Simulation summary

- TaNbS2Te2 in P-6m2, no. 187, Br-on-Te substitution (Br_Te), x_Br = 25%: LDA (remark: doubtful) density of states within about 0.4 eV of the Fermi level 0.647 states/eV per atom